Calculated properties

the (001) Ba2TiNb2WO12 surface (P1, #1) was studied in r²SCAN+rVV10, where its surface energy equals 0.97 J/m2.